[DFT-r2SCAN] Ga2O3 [C2/m], β-gallia-type structure, axes b < c < a, β = 104°, in compression along [010], other stresses relaxed: ε_trans along [100] at ε_axial = −0.8% = 0.4 %, ε_trans along [100] at ε_axial = −2% = 1.0 %, ε_trans along [100] at ε_axial = −4% = 2.0 %, ε_trans along [100] at ε_axial = −6% = 3.1 %, ε_trans along [100] at ε_axial = −8% = 4.2 %, ε_trans along [100] at ε_axial = −10% = 5.2 %